Formula & Case & Method & Height of the As atom above its initial position at 12.41 fs [Å] & Height of the As atom above its initial position at 24.53 fs [Å] & Height of the As atom above its initial position at 38.1 fs [Å] & Height of the As atom above its initial position at 56 fs [Å] & Height of the As atom above its initial position at 75.51 fs [Å] & Height of the As atom above its initial position at 96.64 fs [Å] \\
\hline
bare GaAs(110) & recoil ejection of As from the surface, kick 25° from the outward normal at a random open azimuth to the As atom, which has 3 As-Ga bonds to the surface and is outermost, 1.35 nm² cell at 0 K, one trajectory after a recoil of 9.215 eV & r²SCAN molecular dynamics & 0.54 & 1.02 & 1.50 & 2.04 & 2.55 & 3.02 \\